Computed values

formula, symmetry, theory, remark, result
CrPtSe₂, "P3̄m1, trigonal", MACE-MPA-0 (machine-learned potential), -, stiffness matrix element C11 91.33 GPa; stiffness matrix element C12 114.2 GPa; stiffness matrix element C13 64.58 GPa; stiffness matrix element C33 172.8 GPa; stiffness matrix element C44 -54.07 GPa
bcc Al, -, DFT (PBEsol), doubtful: the cell is unstable against strain in DFT, stiffness matrix element C11 49.68 GPa; stiffness matrix element C12 86.14 GPa; stiffness matrix element C44 46.03 GPa
La₄P₂O₃, "P6̄m2, hexagonal", MACE-MPA-0 (machine-learned potential), -, stiffness matrix element C11 119.5 GPa; stiffness matrix element C12 77.16 GPa; stiffness matrix element C13 62.77 GPa; stiffness matrix element C33 167.0 GPa; stiffness matrix element C44 -3.53 GPa
Ba₂NdIn, "Fm3̄m, cubic", MACE-MPA-0 (machine-learned potential), -, stiffness matrix element C11 18.14 GPa; stiffness matrix element C12 23.42 GPa; stiffness matrix element C44 18.58 GPa